Calculated properties

Cd7Sb [P4/mmm] | GGA-PBEsol (remark: without LO-TO splitting) | highest Γ-point phonon frequency 119 cm⁻¹
RhAl2 [Fm-3m] | r²SCAN (remark: without LO-TO splitting) | highest Γ-point phonon frequency 308 cm⁻¹